crystal	theory	remark	result
(La2O3)0.376(Al2O3)0.224(HfO2)0.4 glass	r²SCAN	a learned potential made the glass	static dielectric constant 18.8
(Al2O3)0.818(TiO2)0.182 glass	r²SCAN	a learned potential made the glass	static dielectric constant 10.2
Si0.66Al0.17Y0.17O1.07N0.5 glass	r2SCAN+rVV10	a learned potential made the glass	density 3.214 g/cm³; Young's modulus 124 GPa; mean coordination of the cations 4.45; mean bond length 1.874 Å; formation energy -2.49 eV/atom
Ge33Te31Se36 glass (at.%)	r²SCAN	a learned potential made the glass	static dielectric constant 14.0
(SnO2)0.859(Al2O3)0.087(WO3)0.054 glass	r²SCAN	a learned potential made the glass	static dielectric constant 14.6
Ge34As10Te28Se28 glass (at.%)	r2SCAN with HSE06's shift	a learned potential made the glass; this method failed a lab check: Tauc gap, between like materials	computed Tauc gap 0.792 eV
(SiO2)0.802(La2O3)0.198 glass	r²SCAN	a learned potential made the glass	static dielectric constant 9.75
C78H22 glass (2.841 g/cm3)	r2SCAN+rVV10	a learned potential made the glass	Young's modulus 568 GPa; mean coordination 3.71; mean bond length 1.509 Å; formation energy 0.427 eV/atom; pressure 20 GPa
(Al2O3)0.435(Nb2O5)0.304(TiO2)0.261 glass	r2SCAN with HSE06's shift	a learned potential made the glass	computed Tauc gap 4.24 eV; refractive index at 633 nm 2.014
amorphous Ge17As8Se75	r2SCAN with HSE06's shift	a learned potential made the glass	refractive index at 1550 nm 2.513
Ge36Te28Se36 glass (at.%)	r2SCAN+rVV10	a learned potential made the glass	density 4.856 g/cm³; Young's modulus 22.4 GPa; mean coordination 2.75; mean bond length 2.506 Å; formation energy -0.0924 eV/atom
Fe66Zr16B18 glass (at.%)	r²SCAN	a learned potential made the glass	density 7.160 g/cm³; mean coordination 11.9; mean bond length 2.587 Å; formation energy -0.0200 eV/atom
amorphous Hf84Mg16 oxynitride with 21% N	r²SCAN	a learned potential made the glass	static dielectric constant 18.7
amorphous Al42Hf27Nb20Si11 oxide	r2SCAN with HSE06's shift	a learned potential made the glass	computed Tauc gap 4.41 eV; refractive index at 633 nm 1.909
(TiO2)0.876(Ga2O3)0.124 glass	r²SCAN	a learned potential made the glass	static dielectric constant 24.8
Ge43Si19Te38 glass (at.%)	r2SCAN+rVV10	a learned potential made the glass	density 4.951 g/cm³; Young's modulus 42.4 GPa; mean coordination 3.24; mean bond length 2.553 Å; formation energy 0.0916 eV/atom
(Al2O3)0.472(ZrO2)0.374(B2O3)0.154 glass	r2SCAN with HSE06's shift	a learned potential made the glass	computed Tauc gap 5.61 eV; refractive index at 633 nm 1.813
Ge13Sb28Se59 glass (at.%)	r2SCAN with HSE06's shift	a learned potential made the glass; this method failed a lab check: Tauc gap, between like materials	computed Tauc gap 1.35 eV
Si53N30H17 glass (2.178 g/cm3)	r2SCAN with HSE06's shift	a learned potential made the glass; this method failed a lab check: refractive index	refractive index at 633 nm 2.731
SiO2–ZrO2 glass (88 mol% SiO2, 12 mol% ZrO2)	r2SCAN+rVV10	a learned potential made the glass	density 2.443 g/cm³; Young's modulus 58.4 GPa; mean coordination of the cations 4.09; mean bond length 1.672 Å; formation energy -3.02 eV/atom
amorphous Si72Ca28 oxide	r2SCAN+rVV10	a learned potential made the glass	density 2.594 g/cm³; Young's modulus 66.5 GPa; mean coordination of the cations 4.57; mean bond length 1.912 Å; formation energy -3.09 eV/atom
(SiO2)0.513(MgO)0.44(Ta2O5)0.047 glass	HSE06	a learned potential made the glass	computed gap with tail states 5.37 eV
Si0.55Al0.4B0.05O0.85N0.62 glass	r2SCAN+rVV10	a learned potential made the glass	density 2.869 g/cm³; Young's modulus 162 GPa; mean coordination of the cations 4.03; mean bond length 1.740 Å; formation energy -2.18 eV/atom
B64N36 glass (at.%, 2.437 g/cm3)	r²SCAN	a learned potential made the glass	static dielectric constant 11.1
Si0.59Sr0.33Ca0.08O0.65N0.63 glass	r2SCAN+rVV10	a learned potential made the glass	density 3.475 g/cm³; Young's modulus 92.1 GPa; mean coordination of the cations 5.01; mean bond length 2.182 Å; formation energy -2.21 eV/atom
Ga29Se71 glass (at.%)	r2SCAN+rVV10	a learned potential made the glass	density 4.576 g/cm³; Young's modulus 24.7 GPa; mean coordination 2.86; mean bond length 2.422 Å; formation energy -0.392 eV/atom
amorphous Hf46Ta27Y16La11 oxide	r²SCAN	a learned potential made the glass	static dielectric constant 19.7
(SiO2)0.574(ZnO)0.362(P2O5)0.064 glass	r²SCAN	a learned potential made the glass	static dielectric constant 5.42
Si0.63Al0.37O1.13N0.46 glass	r2SCAN+rVV10	a learned potential made the glass	density 2.785 g/cm³; Young's modulus 136 GPa; mean coordination of the cations 4.11; mean bond length 1.731 Å; formation energy -2.42 eV/atom
Ge6As27Sb12Te55 glass (at.%)	a learned potential	-	density 5.516 g/cm³; number density 30.37 atoms/nm³; mean coordination 2.759
(SiO2)0.8(SrO)0.12(CaO)0.08 glass	r²SCAN	a learned potential made the glass	static dielectric constant 5.93
amorphous Ta87Ti13 oxide	r2SCAN with HSE06's shift	a learned potential made the glass	computed Tauc gap 4.32 eV; refractive index at 633 nm 2.170